Simulation summary

methyl-functionalized amorphous SiO$_2$ (model of SiOCH) with 2.8 Si-CH$_3$/nm² and 1.4 OH/nm², reaction O-H* + TaCl5 → O-TaCl4* + HCl at a full inhibitor layer of (dimethylamino)trimethylsilane (bound by SiMe3(NMe2) + H* → SiC3H9* + C2H7N; 0.7 per nm²), 1.45 nm² slab cell, gas phase at 10 Pa
functional: transition-state theory on HSE06-D3(BJ)//r2SCAN+rVV10
remark: not checked against measurements; one patch of a glass that a learned potential made; the slab may have a lower form; with estimated vibrations
log10 of the net rate per site in s⁻¹ at 250 °C, for this reaction in the absence of competing ones: -14.6
log10 of the net rate per site in s⁻¹ at 400 °C, for this reaction in the absence of competing ones: -11.5
log10 of the net rate per site in s⁻¹ at 550 °C, for this reaction in the absence of competing ones: -9.5